| formula | case | method | remark | activation barrier from the adsorbed state [eV] | energy of the transition state with respect to the separated reactants [eV] |
|---|---|---|---|---|---|
| distorted cubic TaN(100), bare | reaction RuCpEt(CO)2 → C9H9O2Ru* + H* (by C-H scission, on the surface's metal atoms; RuCpEt(CO)2 = dicarbonyl(cyclopentadienyl)(ethyl)ruthenium), A = 1.54 nm² per cell | rev-vdW-DF2//r2SCAN+rVV10 | r2SCAN+rVV10 missed its lab check on barriers; a structure isn't fully relaxed; its electronic state is in doubt; the ideal slab's distortion is peculiar to this cell | 1.37 | -1.16 |